Hf4TiSn3O16 (P1) was studied in DFT-r2SCAN, where its shear modulus equals 82 GPa and its Young's modulus equals 214 GPa.
Within DFT-r2SCAN, Gd2Ge2O7 (gadolinium pyrogermanate) (Fd-3m) is found to have a shear modulus of 116 GPa and a Young's modulus of 295 GPa.
Within DFT-PBEsol, RbGaSi7Te12 (P1) is found to have a shear modulus of 3 GPa and a Young's modulus of 8 GPa.
LaCuSe2 (P3m1) was studied in DFT-r2SCAN, where its shear modulus equals 25 GPa and its Young's modulus equals 67 GPa.